CCSD(T) with measured sublimation enthalpies predicts that the reaction Ru(Me-amd)2(CO)2(g) + 10 H2O(g) → Ru(s) + 6 CO2(g) + 4 HCN(g) + 17 H2(g) (Me-amd: N,N'-dimethylacetamidinate) has an enthalpy of reaction at 298 K of 9.12 eV.

ωB97M(2) with measured sublimation enthalpies gives the reaction MoO2F2(g) + 3/2 N2H4(g) → Mo(s) + 3/2 N2(g) + 2 H2O(g) + 2 HF(g) (remark: the same calculation in ωB97M-V missed its lab check) an enthalpy of reaction at 298 K of -1.72 eV.